Compound & Space group & System & experimental value & Theory & Remark & Result \\
\hline
GeBi2Te4 & R-3m & - & - & LDA & - & effective mass of electrons 0.12 m_e \\
RhAl$_{3}$ & Pm-3m & (111) surface plane, thickness t = 6.7 Å & - & PBE & doubtful: it includes the strain energy of another functional's geometry & surface energy γ 0.7 J/m² \\
Si$_{3}$GeSn$_{2}$ & P3m1 & neutral Si-on-Sn antisite defect (next to 3 Ge and 1 Si), supercell of 24 atoms & - & PBEsol & - & average DOS within approximately ±0.4 eV of the Fermi level 0.076 states/eV per atom \\
ordered W$_{0.5}$Mo$_{0.5}$STe & P3m1 & As substituting for S (next to 3 W), doped with 25% arsenic & - & rVV10 & doubtful & total magnetic moment per cell 0.452 μB; largest atomic spin magnetic moment 0.163 μB \\
SnPtSe4 & P-3m1 & Cl substituting for Se (next to 3 Pt), 1 in 16 & - & PBE+D3(BJ) & - & ΔE$_{sub}$ 0.4 eV \\
IrCo$_{2}$Ga$_{3}$ & P4/mmm & neutral Ga monovacancy (next to 8 Co and 6 Ga), supercell of 24 atoms & - & PBEsol & - & average outward movement of the atoms coordinating the defect site -0.014 angstrom; largest host-atom relaxation distance 0.095 angstrom \\
perovskite-type RbNbO3 & Amm2 & neutral Rb vacancy, 30-atom cell & - & WC & - & theoretical maximum gap around the Fermi energy 2.346 eV; theoretical HOMO-LUMO energy gap ΔE$_{HL}$ 0.000 eV \\
ordered Ge$_{1.5}$Si$_{1.5}$N$_{4}$ & Cc & B substituting for Ge (site 1 of 3), 1/6 substitution & - & PBE & - & ΔE$_{sub}$ 0.6 eV \\
MgNiTe4 & P21/c & - & - & PET-OMat-S (machine-learned potential) & - & G$_{Hill}$ 22.17 GPa; VRH-averaged elastic modulus E 58.09 GPa; ν$_{VRH}$ 0.310; polycrystalline longitudinal sound velocity 3.563 km/s; shear sound speed (polycrystalline) 1.869 km/s; Debye temperature Θ$_{D}$ from the average sound velocity 210.4 K \\
PdSe & P6$_{3}$/mmc & (11-20) surface plane, thickness t = 5.7 Å & - & PBE & - & E$_{vac}$ − E$_{F}$ 4.9 eV \\
ordered PbS$_{0.8}$Se$_{0.2}$ & R-3m & (11-20) surface plane, thickness t = 4.2 Å & - & MACE-MPA-0 (machine-learned potential) & - & surface energy γ 0.2 J/m² \\
C & C2/m & neutral C vacancy (site 2 of 2), relative to the pure elements, supercell of 36 atoms & - & PET-OMat-S (machine-learned potential) & doubtful: it includes the strain energy of another functional's geometry & formation enthalpy 7.4 eV \\
SrAg$_{4}$SbBi & R3m & Cd substituting for Ag (next to 9 Ag, 1 Bi, 3 Sb and 1 Sr), 1/16 substitution & - & PBEsol & - & a-axis lattice constant 4.716 angstrom; c-axis length 25.24 angstrom; mean distance between the dopant and its 14 nearest neighbours 3.146 angstrom; relative change in volume per atom 0.585 % \\
CdZnSSe & P3m1 & Sb substituting for Se (next to 1 Cd and 3 Zn), 1 in 8 & - & LDA & - & ΔE$_{sub}$ 2.1 eV \\
B1 InN & - & neutral H interstitial, In-rich limit, 32-atom supercell & - & PW91 & doubtful: it includes the strain energy of another functional's geometry & formation enthalpy 1.3 eV \\
L10 PdPt & P4/mmm & - & - & PBE & - & ΔE$_{mix}$ vs. Fm-3m Pd and Fm-3m Pt -29.91 meV per atom \\
CrSBr & - & two-dimensional (2D) nanosheet & - & PBEsol & - & valence band maximum below the vacuum level 5.7 eV \\
NiIn$_{2}$ & I4/mcm & (101) surface plane, thickness t = 4.2 Å & - & r2SCAN & doubtful: it includes the strain energy of another functional's geometry & surface energy γ 0.8 J/m² \\
ordered Mg$_{0.5}$Cd$_{0.5}$Te & R3m & - & - & HSE06@PBE & - & theoretical smallest valence-to-conduction band gap at the same k-point 2.023 eV \\
α-GeTe & R3m & neutral Ge vacancy, 32-atom cell & - & r2SCAN & - & average outward movement of the atoms coordinating the defect site 0.024 angstrom; largest host-atom relaxation distance 0.150 angstrom \\
dhcp Al & P63/mmc & neutral Al vacancy (site 1 of 2), 36-atom cell & - & r2SCAN & - & average DOS within approximately ±0.4 eV of the Fermi level 0.385 states/eV per atom \\
C49-TiSi$_{2}$ & - & (001) surface plane, thickness t = 7.1 Å & - & PBEsol & - & mean nearest-neighbour (NN) spacing 2.452 angstrom; geometric slab thickness excluding atomic radii 5.525 angstrom; shortest interatomic distance d$_{min}$ 2.367 angstrom \\
TaNbAsP & Imm2 & neutral Ta vacancy, 36-atom cell, from the pure elements & - & r2SCAN & - & formation enthalpy 4.0 eV \\
TaWMo$_{2}$Si$_{8}$ & Cmm2 & (010) surface plane, thickness t = 11.8 Å & - & PBE & - & average DOS within approximately ±0.2 eV of the Fermi level 0.393 states/eV per atom \\
TiSi & Cmmm & - & - & LDA (VWN) & - & average DOS within approximately ±0.2 eV of the Fermi level 0.566 states/eV per atom; average v$_{F}$ 4.594 10⁵ m/s \\
TiSSe & P-3m1 & - & - & PBE+D3(BJ) & - & average DOS within approximately ±0.4 eV of the Fermi level 0.291 states/eV per atom \\
YLuS$_{3}$ & R32 & - & - & r2SCAN & - & formation energy from the elements -2.4 eV/atom \\
InGaSe2 & R3m & sheet, 3 layers & - & r2SCAN & doubtful & electron affinity χ 4.9 eV \\
HfZrGeSiO8 & I-4 & - & - & PW91 & doubtful: it includes the strain energy of another functional's geometry & formation energy from the elements -2.9 eV/atom \\
TiAl & P4/nmm & (100) surface plane, thickness t = 5.6 Å & - & r2SCAN+rVV10 & - & average DOS within approximately ±0.2 eV of the Fermi level 0.712 states/eV per atom \\
NaHgH3 & Pm-3m & - & - & WC & - & average DOS within approximately ±0.4 eV of the Fermi level 0.106 states/eV per atom; largest normal-mode wavenumber at the simulation cell's Brillouin-zone center 1249 cm⁻¹ \\
ZrO$_{2}$ & Pnma & (010) surface plane, thickness t = 5.1 Å & ZrO2 (phase not stated): mean surface energy = 0.6 J/m² & AM05 & doubtful: it includes the strain energy of another functional's geometry & surface energy γ 1.6 J/m² \\